Li2NaAuO (P4/mmm); PBEsol+D3; minimum optical phonon frequency ω_min at the Γ point (imaginary modes negative): 69.93 cm-1
Al2GaAs3 (P3m1, trigonal), (10-10)-plane biaxial strain: +2%; r2SCAN; minimum optical phonon frequency ω_min at the Γ point (imaginary modes negative): 65.64 cm-1; orientation-averaged phonon thermal conductivity at 300 K: 40.55 W m-1 K-1; κL (⊥ c, 300 K): 45.15 W m-1 K-1; κL along the c axis at 300 K: 31.35 W m-1 K-1; mean phonon thermal conductivity κph at 300 K, excluding phonon-isotope scattering: 41.14 W m-1 K-1
Zn4ScCa (Pmmm, orthorhombic), (001)-plane biaxial strain: -2%; PET-MAD-S 1.6 (machine-learned potential); minimum optical phonon frequency ω_min at the Γ point (imaginary modes negative): 91.78 cm-1
AlInP2 (P-4m2, tetragonal), (100)-plane biaxial strain: -1.5%; PBEsol; minimum optical phonon frequency ω_min at the Γ point (imaginary modes negative): 57.61 cm-1
ZnMg4O5 (I4/mmm, tetragonal), (001)-plane biaxial strain: -1.2%; PBEsol; minimum optical phonon frequency ω_min at the Γ point (imaginary modes negative): 134.2 cm-1; orientation-averaged phonon thermal conductivity at 300 K: 22.89 W m-1 K-1; κL (⊥ c, 300 K): 26.24 W m-1 K-1; mean phonon thermal conductivity κph at 300 K, excluding phonon-isotope scattering: 24.11 W m-1 K-1
Na3TeF (Pm-3m), -2.4% biaxial strain in the (001) plane; r2SCAN; minimum optical phonon frequency ω_min at the Γ point (imaginary modes negative): 116.2 cm-1
YCo2Ge2 (I4/mmm); AM05; minimum optical phonon frequency ω_min at the Γ point (imaginary modes negative): 139.4 cm-1
AuSrAs (P63/mmc, hexagonal); HISS; minimum optical phonon frequency ω_min at the Γ point (imaginary modes negative): 50.82 cm-1
ZnB2GeO6 (R-3, rhombohedral); B3LYP; minimum optical phonon frequency ω_min at the Γ point (imaginary modes negative): 162.2 cm-1
In6N3PAs2 (P31m, trigonal), at p = 8 GPa; r2SCAN; minimum optical phonon frequency ω_min at the Γ point (imaginary modes negative): 42.24 cm-1
B2PSb (R3m, rhombohedral); PBEsol; minimum optical phonon frequency ω_min at the Γ point (imaginary modes negative): 145.7 cm-1; orientation-averaged phonon thermal conductivity at 300 K: 153.9 W m-1 K-1; κL along the c axis at 300 K: 124.7 W m-1 K-1; mean phonon thermal conductivity κph at 300 K, excluding phonon-isotope scattering: 190.6 W m-1 K-1
rhombohedral Al4C3 (R-3m), +1.12% shear strain between [1-100] and [0001]; PBEsol; minimum optical phonon frequency ω_min at the Γ point (imaginary modes negative): 166.6 cm-1; average electronic part of the relative permittivity: 8.098; long-wavelength refractive index n∞ averaged over polarisation directions: 2.846; vs experiment: unstrained Al4C3 (R-3m): refractive index = 2.7 (at 589 nm, single value)